Simulation summary

Q: What does B3PW91 give for AlIn3Sb4 [P-43m] (remark: doubtful: it includes the strain energy of another functional's geometry)?
A: The InSb–AlSb mixing energy (F-43m endmembers as reference) is 4.646 meV atom⁻¹.

Task: estimate the PET-MAD-S 1.6+D3(BJ) (machine-learned potential) result for InAl3Sb4 [P-43m, No. 215].
Answer: InSb–AlSb mixing energy (F-43m endmembers as reference) 10.28 meV atom⁻¹